First-principles data

IrRh6In in P4/mmm by DFT (r2SCAN) (remark: doubtful: two programs disagree under PBEsol) => k at 589 nm 5.616
In2Al2SbAs3 in Cmmm, no. 65 by rMS-RPBEl (remark: doubtful) => k at 589 nm 3.570
antiperovskite Sc3InN in Pm-3m, +1.5% uniaxial strain along [001] by DFT-PBEsol (remark: doubtful: two programs disagree under PBEsol) => k at 589 nm 2.918
Sc2Au in I4/mmm by DFT-PBEsol (remark: doubtful: two programs disagree under PBEsol) => k at 589 nm 3.127
Ag4C4N4Te3S in Pm, +3% biaxial strain in the (001) plane by DFT-PBEsol (remark: doubtful) => k at 589 nm 0.160
HfCuPb in Pnma by DFT-PBEsol (remark: doubtful) => k at 589 nm 3.028
Mo4SiC2P in P-6m2, no. 187 by DFT-PBEsol (remark: doubtful: two programs disagree under PBEsol) => k at 589 nm 4.115
P4Se2S3 in C2/c, no. 15, with the lattice vectors of As4Se2S3 by r2SCAN-L (remark: doubtful) => k at 589 nm 0.729
Hg3CdS2Se2 in Cmm2, no. 35 by DFT-PBEsol (remark: doubtful: two programs disagree under PBEsol) => k at 589 nm 0.942
TiSe5 in Cmcm, no. 63, under biaxial strain of -1.2% in the (010) plane by rev-vdW-DF2 (remark: doubtful) => k at 589 nm 2.326
In6NSb5 in Pmmm by DFT (r2SCAN) (remark: doubtful) => k at 589 nm 5.175
Tl4CdHgSi2Se8 in P-42m, no. 111 by SOGGA11-X (remark: doubtful) => k at 589 nm 0.000
CaYPd4Si2P2 in P4mm, no. 99, +3% uniaxial strain parallel to [110] by DFT-PBEsol (remark: doubtful) => k at 589 nm 2.636
CuNiCo2O4 in P2/m, no. 10 by DFT-PBEsol (remark: doubtful: two programs disagree under PBEsol) => k at 589 nm 2.698, k at 193 nm 1.955
Ca4Al2Ge2AsP in Pm, no. 6, with the lattice vectors of Sr4Al2Ge2AsP by DFT (r2SCAN) (remark: doubtful) => k at 589 nm 1.384
Sc3SbSe2Te4 in Pm, no. 6 by rev-vdW-DF2 (remark: doubtful) => k at 589 nm 2.098